Simulation summary

Within HSE06 ΔSCF on r²SCAN+rVV10 geometries, a Cl atom (bonded to Hf of the surface; accepting an H bond from O; Cl-surface Hf 2.60 Å) of reacted Si2Cl6 (split into Cl4Si2 (on O) and 2 × Cl (on Hf)) on hydroxylated monoclinic HfO2(-111), with 2.3 terminal OH, 2.3 bridging OH and 2.3 H2O per nm² (coverage 0.76 per nm²) (remark: not checked against measurements; other products may be lower) is found to have a chemical shift ΔE<sub>b</sub> of the chlorine 2p3/2 binding energy relative to chlorine bonded to silicon in Si<sub>2</sub>Cl<sub>6</sub> vapour of -3.31 eV.
The reaction O-H* + Si2Cl6 → O-SiCl3* + SiHCl3 (first ligand exchange; SiCl3 = trichlorosilyl) on amorphous SiO2 with 4.1 OH per nm² (1.45 nm² cell) was studied in transition-state theory on HSE06-D3(BJ)//r²SCAN+rVV10 with a CCSD(T) cluster correction (remark: r2SCAN+rVV10 missed its lab check on barriers; a lower path may exist; one patch of a glass that a learned potential made), where its common logarithm of the rate coefficient in s⁻¹ for reaction from the adsorbed state at T = 300 °C equals -3.6 and its common logarithm of the rate coefficient in s⁻¹ for reaction from the adsorbed state at T = 400 °C equals -1.4.